Calculated properties

r²SCAN predicts that ThMo2O8 (space group P-3m1) (remark: with a line 75% as strong at 986 cm⁻¹) has a dominant Raman peak position (700–1400 cm⁻¹ window) of 734 cm-1.

r²SCAN+rVV10 gives bismuth iodate sulfate (space group No. 14) (remark: with a line 72% as strong at 769 cm⁻¹) a dominant Raman peak position (700–1400 cm⁻¹ window) of 707 cm-1.